Simulation summary

At the r²SCAN level, Li5AgCu4 [No. 65] shows a volume of 14 Å³/atom.